{"compound": "PtGe2O6", "space_group": "P21/c", "system": "point defect Cu_i", "method": "the study of a defect (r²SCAN, against HSE06's band edges)", "defect's formation energy in mid-gap, under the growth that favours it [eV]": 4.47, "mid-gap cost of interstitial Cu from its element [eV]": 3.61}
{"compound": "ordered Ga0.25Al0.75Sb(100)", "space_group": "P-43m", "method": "r²SCAN+rVV10", "surface energy [J/m²]": 1.01}
{"compound": "Ge53Te", "space_group": "F-43m", "method": "r²SCANh", "formation energy [eV per atom]": 0.04}
{"compound": "C14 CeOs2", "space_group": "P63/mmc", "system": "(10-12) surface", "method": "DFT (r2SCAN)", "surface energy [J/m²]": 1.93}
{"compound": "ordered CsTa0.5Nb0.5N2(301)", "space_group": "I-4", "method": "DFT (r2SCAN)", "remark": "may be polar", "surface energy [J/m²]": 1.41}
{"compound": "Mg3Nb6O11", "space_group": "P-3m1", "system": "(0001) surface", "method": "DFT (r2SCAN)", "remark": "may be polar", "surface energy [J/m²]": 1.65}
{"compound": "Ni2PdGe3", "space_group": "Cmmm", "method": "DFT (r2SCAN)", "volume [Å³ per atom]": 15.0}
{"compound": "zinc antimony nitride (Zn2SbN3)", "space_group": "Imm2", "method": "r²SCAN+rVV10", "density [g/cm³]": 6.38, "energy above competing phases [meV/atom]": 44, "cohesive energy [eV/atom]": 3.44}